Formula	Symmetry	System	Functional	Remark	Result	expt.
antiperovskite La3InN	Pm-3m, #221	point defect v_In⁰, pure-element reservoirs, 40-atom supercell	AM05	doubtful: it includes the strain energy of another functional's geometry	formation energy 3.29 eV	-
B2 NiAl	-	-	LDA	doubtful: it includes the strain energy of another functional's geometry	formation energy -0.67 eV per atom	formation enthalpy -118.4 kJ/mol (cubic, 298 K)
O6 Sn1 Sr2 Ti1	I4/m, #87	-	PBE	-	lattice constant a 5.647 Å; lattice constant c 8.107 Å; density 5.624 g/cm³; mean distance to the nearest neighbour 2.114 Å; shortest distance between two atoms 1.975 Å	-
Al2 C2 Ti1 V3	P3m1, #156	point defect Al_V⁰ (site 1 of 3), 32-atom simulation cell	r²SCAN	-	density of states within about 0.4 eV of the Fermi level 0.471 states/eV per atom	-
Mo1 Ti1	Pm-3m, #221	-	r²SCAN	-	density of states within about 0.4 eV of the Fermi level 1.484 states/eV per atom	-
Co4 Fe2 Mn1 Ni5	Pmmm, #47	-	PBEsol	-	density of states within about 0.4 eV of the Fermi level 1.042 states/eV per atom; spin polarisation near the Fermi level -15.83 %; largest spin moment on one atom 2.688 μB	-
α-Ga2O3	-	(0001)-oriented surface, 9.1 Å thick layer	LDA	doubtful: it includes the strain energy of another functional's geometry	surface energy 1.44 J/m²	-
Al2 Ga3 In1 P6	P-4m2, #115	point defect P_Al⁰, 24-atom simulation cell	PBEsol	-	mean outward shift of the defect site's first shell of neighbours -0.001 Å; largest shift of a host atom 0.036 Å	-
N2 Nb1 Zr1	P-6m2, #187	(11-20)-oriented surface, 9.2 Å thick layer	r²SCAN	-	density of states within about 0.2 eV of the Fermi level 0.497 states/eV per atom	-
Bi1 Sb1 Te3	-	point defect Te_Bi⁰ in a sheet, 20-atom simulation cell	PBE	doubtful	net spin moment of the cell 0.100 μB; largest spin moment on one atom 0.023 μB	-
Ge1 Se6 Sn2	C2/m, #12	two-dimensional (2D) nanosheet, number of layers: 1	PBE+D3(BJ)	-	cleavage energy 0.38 J/m²	-
Si2 Sr1 Zn2	Imm2, #44	-	MACE-MPA-0 (machine-learned potential)	without LO-TO splitting	highest zone-center phonon 290 cm⁻¹	-
Hf1 O4 Ti1	P21, #4	-	PBEsol	-	calculated band gap 2.72 eV	Hf1 O4 Ti1 (orthorhombic, Pbcn): optical gap 3.42 eV (film, annealed, indirect allowed transition, XPS Hf:Ti 0.38:0.62, optical absorption)
B6 Ca1	Pm-3m, #221	point defect B_i⁰, 56-atom supercell, B-rich conditions	PBE+D2	doubtful: it includes the strain energy of another functional's geometry	formation energy 3.57 eV	-
Al2 As1 Ga1 Sb2	Imm2, #44	(100)-oriented surface, 8.5 Å thick layer	PBE+D3(BJ)	-	ionization energy 4.92 eV	-
Ag1 Al1 Li2 N2	Pmn21, #31	(100)-oriented surface, 4.8 Å thick layer	LDA	doubtful: it includes the strain energy of another functional's geometry	surface energy 1.47 J/m²	-